Calculated properties

compound; symmetry; case; functional; remark; result
monoclinic HfO₂; -; point defect Ruᵢ, net spin 0 μB at charge 0 and 1 μB at charge -1, in a metastable form at charge 0; HSE06; one charge is never the lowest (negative U); "mass-weighted displacement ΔQ between the charge states (0/-1) 4.44 amu^½ Å; largest displacement of an atom between the charge states (0/-1) 0.55 Å"
wurtzite GaN; P63mc; Ge on N's site, net spin 2 μB at charge +3 and 3 μB at charge +2; DD-r2SCAN; "one charge is never the lowest (negative U); the same atoms are lower as another defect; the spin is unsure"; "mass-weighted displacement ΔQ between the charge states (+3/+2) 8.09 amu^½ Å; largest displacement of an atom between the charge states (+3/+2) 0.69 Å"
4H-SiC; -; point defect Au(Si), on the hexagonal site of Si, net spin 2 μB at charge +1 and 3 μB at charge 0; r²SCAN; -; "mass-weighted displacement ΔQ between the charge states (+1/0) 0.54 amu^½ Å; largest displacement of an atom between the charge states (+1/0) 0.04 Å"
beta-Si₃N₄; -; point defect Nᵢ, net spin 1 μB at charge 0 and 0 μB at charge -1, in a metastable form at charge -1; DD-r2SCAN; -; "mass-weighted displacement ΔQ between the charge states (0/-1) 1.06 amu^½ Å; largest displacement of an atom between the charge states (0/-1) 0.13 Å"
alpha-quartz SiO2; P3221; B on Si's site next to a vacancy of O, net spin 0 μB at charge +1 and 1 μB at charge 0, in a metastable form at charge 0; DD-r2SCAN; -; "mass-weighted displacement ΔQ between the charge states (+1/0) 10.51 amu^½ Å; largest displacement of an atom between the charge states (+1/0) 0.96 Å"
Si-I; -; point defect W(Si), net spin 2 μB at charge 0 and 1 μB at charge -1; HISS; -; "mass-weighted displacement ΔQ between the charge states (0/-1) 0.60 amu^½ Å; largest displacement of an atom between the charge states (0/-1) 0.04 Å"
α-Al2O3; R-3c; Rh on Al's site, net spin 0 μB at charge 0 and 1 μB at charge -1; r²SCAN; -; "mass-weighted displacement ΔQ between the charge states (0/-1) 1.50 amu^½ Å; largest displacement of an atom between the charge states (0/-1) 0.18 Å"
wurtzite AlN; -; point defect N(Al), net spin 1 μB at charge +3 and 0 μB at charge +2, in a metastable form at charge +2; HISS; -; "mass-weighted displacement ΔQ between the charge states (+3/+2) 1.32 amu^½ Å; largest displacement of an atom between the charge states (+3/+2) 0.15 Å"
monoclinic ZrO₂; -; point defect Co(Zr), net spin 5 μB at charge 0 and 4 μB at charge -1; HSE06; -; "mass-weighted displacement ΔQ between the charge states (0/-1) 2.93 amu^½ Å; largest displacement of an atom between the charge states (0/-1) 0.26 Å"
ZnGaInO₄; P2/m, No. 10; point defect Zn(In), with its cations ordered, on the In site with 6 O neighbours at a mean 2.19 Å, net spin 2 μB at charge +1 and 1 μB at charge 0; DD-r2SCAN; -; "mass-weighted displacement ΔQ between the charge states (+1/0) 4.73 amu^½ Å; largest displacement of an atom between the charge states (+1/0) 0.38 Å"
H interstitial near the amorphous Al₂O₃/amorphous SiO₂ interface; -; 1.5 Å into the amorphous SiO2 from interface 2, bonded to 1 O at charge +1, bonded to 1 Al at charge -1; HSE06; "one site in one model; its depth differs with its charge; this method missed its lab check; includes rebonding"; mass-weighted displacement ΔQ between the charge states (+1/-1) 13.7 amu^½ Å